- Ba<sub>2</sub>AuP (1 1 0) (Fm-3m), d<sub>slab</sub> = 16.5 Å: PET-MAD-S 1.6+D3(BJ) (machine-learned potential) E<sub>surf</sub> 0.7 J/m^2
- Cu5Al (P-62m), (10-10) surface, 7.6 Å film: hybrid DFT (HSE06) (remark: doubtful: it includes the strain energy of another functional's geometry) E<sub>surf</sub> 1.6 J/m^2
- TaMoAs<sub>2</sub> (10-10) (P-3m1), d<sub>slab</sub> = 8.6 Å: MS-PBEl (remark: doubtful: it includes the strain energy of another functional's geometry) E<sub>surf</sub> 1.5 J/m^2
- SnS<sub>2</sub> (1 1 0) (I-42d), d<sub>slab</sub> = 8.1 Å: DFT-PBEsol E<sub>surf</sub> 0.6 J/m^2
- Mn5Fe2 (C2/c), (001) surface, 6.2 Å film: PET-OMat-S (machine-learned potential) E<sub>surf</sub> 3.0 J/m^2
- orthorhombic SrCrMn2F8 (strontium chromium manganese fluoride) (Cmmm), (1 0 0) slab, 3.5 Å thick: r2SCAN+rVV10 (remark: not the ground state) E<sub>surf</sub> 0.6 J/m^2
- LaZr2Sn (Cmcm), (001) surface, 4.4 Å film: AM05 (remark: doubtful: it includes the strain energy of another functional's geometry) E<sub>surf</sub> 1.4 J/m^2
- La<sub>3</sub>AuAg<sub>3</sub> (1 0 0) (Imm2), d<sub>slab</sub> = 7.4 Å: MACE-MPA-0 (machine-learned potential) E<sub>surf</sub> 0.8 J/m^2
- Hf<sub>5</sub>Zn<sub>3</sub> (1 1 0) (P4/mmm), d<sub>slab</sub> = 6.8 Å: MACE-MPA-0 (machine-learned potential) E<sub>surf</sub> 1.7 J/m^2
- CaHgBr2 (R-3m), (11-20) surface, 8.3 Å film: r2SCAN+SOC (remark: doubtful: it includes the strain energy of another functional's geometry) E<sub>surf</sub> 0.2 J/m^2
- SrGa<sub>2</sub>Si<sub>2</sub> (11-20) (P-3m1), d<sub>slab</sub> = 4.2 Å: PET-OMat-S (machine-learned potential) E<sub>surf</sub> 0.6 J/m^2
- SrMgIn3 (I-4m2), (100) surface, 9.3 Å film: DFT (r2SCAN) E<sub>surf</sub> 0.7 J/m^2
- Ta3MnRu2 (P4/mmm), (110) surface, 6.4 Å film: MACE-MPA-0 (machine-learned potential) E<sub>surf</sub> 2.2 J/m^2
- LaPt<sub>2</sub>Ga (11-20) (P6<sub>3</sub>/mmc), d<sub>slab</sub> = 10.9 Å: DFT (LDA) (remark: doubtful: it includes the strain energy of another functional's geometry) E<sub>surf</sub> 1.4 J/m^2
- In<sub>2</sub>V<sub>2</sub>O<sub>7</sub> (1 1 0) (C2/m), d<sub>slab</sub> = 5.1 Å: DFT-PBEsol E<sub>surf</sub> 0.8 J/m^2
- Na<sub>2</sub>TlNbO<sub>4</sub> (1 0 0) (I-42m), d<sub>slab</sub> = 5.9 Å: DFT-PBEsol E<sub>surf</sub> 0.5 J/m^2
- TaVSi (1 0 0) (P4/nmm), d<sub>slab</sub> = 12.3 Å: DFT (r2SCAN) E<sub>surf</sub> 3.0 J/m^2
- PbCd<sub>3</sub>Se<sub>2</sub>Te<sub>2</sub> (0 1 0) (Amm2), d<sub>slab</sub> = 15.1 Å: DFT (LDA) (remark: doubtful: it includes the strain energy of another functional's geometry) E<sub>surf</sub> 0.2 J/m^2
- Pt<sub>3</sub>Pd<sub>2</sub> (1 1 0) (I4/mmm), d<sub>slab</sub> = 7.8 Å: HSEsol (remark: doubtful: it includes the strain energy of another functional's geometry) E<sub>surf</sub> 2.0 J/m^2
- SrCa<sub>4</sub>Au<sub>2</sub> (0 0 1) (P2<sub>1</sub>/m), d<sub>slab</sub> = 8.1 Å: HSE12s+SOC (remark: doubtful: it includes the strain energy of another functional's geometry) E<sub>surf</sub> 0.5 J/m^2
- RhPd (11-20) (P3m1), d<sub>slab</sub> = 5.4 Å: DFT (r2SCAN) E<sub>surf</sub> 2.2 J/m^2
- Sr<sub>3</sub>Bi<sub>2</sub> (11-20) (P-3m1), d<sub>slab</sub> = 14.1 Å: r2SCAN+SOC (remark: doubtful: it includes the strain energy of another functional's geometry) E<sub>surf</sub> 0.5 J/m^2
- AgZn<sub>4</sub> (0 0 1) (C2/m), d<sub>slab</sub> = 11.6 Å: DFT (LDA) (remark: doubtful: it includes the strain energy of another functional's geometry) E<sub>surf</sub> 1.7 J/m^2
- NaLiZnO<sub>2</sub> (1 0 0) (C2/m), d<sub>slab</sub> = 21.1 Å: DFT (LDA) (remark: doubtful: it includes the strain energy of another functional's geometry) E<sub>surf</sub> 0.6 J/m^2
- Fe<sub>3</sub>Ni (0001) (R-3m), d<sub>slab</sub> = 6.5 Å: DFT-PBEsol E<sub>surf</sub> 2.9 J/m^2
- InAl<sub>3</sub>P<sub>2</sub>Sb<sub>2</sub> (11-20) (P3m1), d<sub>slab</sub> = 4.2 Å: DFT (r2SCAN) E<sub>surf</sub> 0.5 J/m^2
- SrAgCu<sub>2</sub>Sb<sub>2</sub> (10-10) (P-3m1), d<sub>slab</sub> = 3.8 Å: DFT (r2SCAN) E<sub>surf</sub> 0.8 J/m^2
- TlHgCl<sub>3</sub> (0 0 1) (Pnma), d<sub>slab</sub> = 13.9 Å: hybrid DFT (HSE06) (remark: doubtful: it includes the strain energy of another functional's geometry) E<sub>surf</sub> 0.0 J/m^2
- MgGa<sub>2</sub> (0001) (P6<sub>3</sub>/mmc), d<sub>slab</sub> = 13.6 Å: DFT (r2SCAN) E<sub>surf</sub> 1.5 J/m^2
- Ta3Pd (Cmmm), (100) surface, 8.6 Å film: DFT-PBEsol E<sub>surf</sub> 2.8 J/m^2
- VW4Si3 (I4/mcm), (101) surface, 10.7 Å film: r2SCAN+SOC E<sub>surf</sub> 2.5 J/m^2
- Sn<sub>2</sub>STe (0 1 0) (Pmc2<sub>1</sub>), d<sub>slab</sub> = 4.6 Å: HISS (remark: doubtful: it includes the strain energy of another functional's geometry) E<sub>surf</sub> 0.1 J/m^2